DFT results

| Crystal | Symmetry | System | Theory | Result |
|---|---|---|---|---|
| Sc2Au3In | P-3m1 | (10-10) surface, 4.1 Å film | DFT (r2SCAN) | average nearest-neighbor distance 2.787 Å; distance between the top and bottom atomic planes of the slab 2.679 Å; shortest nearest-neighbor distance 2.715 Å |
| intermetallic MgAu2Sn | #225 | (110) surface, 7.1 Å thick | DFT (r2SCAN) | average nearest-neighbor distance 2.866 Å; distance between the top and bottom atomic planes of the slab 5.365 Å; shortest nearest-neighbor distance 2.805 Å |
| intermetallic CoSn2 | - | slab model of the (100) surface, thickness of about 13 Å, with substitution of the outermost Sn by Ge | DFT (PBEsol) | average nearest-neighbor distance 2.520 Å; out-of-plane distance between the outermost atoms 10.99 Å; minimum distance d_min from a substitution site to any atom in the rest of the slab 2.322 Å |
| Sr2LuNbO6 (strontium lutetium niobium oxide) | #14 | (010) surface, 5.8 Å thick | hybrid DFT (HSE06) | average nearest-neighbor distance 2.030 Å; distance between the top and bottom atomic planes of the slab 4.819 Å; shortest nearest-neighbor distance 1.842 Å |